DFT (PBEsol) run on HfTi3O8 (space group Cm) finished: a-axis lattice constant = 10.52 Å, b lattice parameter = 3.834 Å, unit-cell edge length c = 7.633 Å
r2SCAN meta-GGA run on TiNb2MoSi8 (space group C222), Ga substituting for Si (next to 1 Mo, 3 Nb, 9 Si and 1 Ti), 1 in 16 finished: a-axis lattice constant = 8.341 Å, b lattice parameter = 8.625 Å, unit-cell edge length c = 4.754 Å, ⟨d⟩ from the doped site to its 14 NNs = 2.844 Å, change in average atomic volume = 0.693 %